single F-for-O substitution in a low-density model of amorphous InGaZnO4 at 5.24 g/cm³, O site originally coordinated by Ga (1.83 Å), Zn (1.98 Å) and In (2.05 Å) by HISS (remark: a learned potential made the glass; not checked against measurements; one site in one model) → reaction energy of filling the O vacancy (negative if favourable) (from ½F2, charge 0 when empty and +1 when filled, Fermi level at the conduction band minimum) -3.63 eV, reaction energy of filling the O vacancy (negative if favourable) (from ½F2, charge +2 when empty and +1 when filled, Fermi level at the conduction band minimum) -5.55 eV